Calculated properties

- Ge6SSeTe4 (P3m1, trigonal), -2% (0001) biaxial strain: rVV10 volume 26.9 Å³ per atom
- B5N4Sb (I-4): GGA-PBEsol volume 7.9 Å³ per atom
- ZrIr2Zn (Fm-3m, cubic): rSCAN volume 15.6 Å³ per atom
- TaMo4 (P-1): r²SCAN volume 16.0 Å³ per atom
- SrRu2O6 (P-31m, trigonal): optB88-vdW volume 13.9 Å³ per atom
- La2PtAu (R3m, rhombohedral): HSE volume 29.0 Å³ per atom
- Mg2YAg3 (P4/mmm, tetragonal): LDA volume 18.6 Å³ per atom
- HgGeS (P3m1), +1.2% biaxial strain in the (0001) plane: optB86b-vdW volume 25.7 Å³ per atom
- Ba2Rh2Zn (R-3m, rhombohedral), -0.8% (0001) biaxial strain: GGA-PBEsol volume 31.8 Å³ per atom
- ordered LaSb0.2P0.8 (Immm, orthorhombic): HSE volume 29.0 Å³ per atom
- ZrPd2Zn3 (P4mm, tetragonal): r²SCAN volume 15.5 Å³ per atom
- La3CSn (Pm-3m, cubic): PET-MAD-S 1.6 (machine-learned potential) volume 27.7 Å³ per atom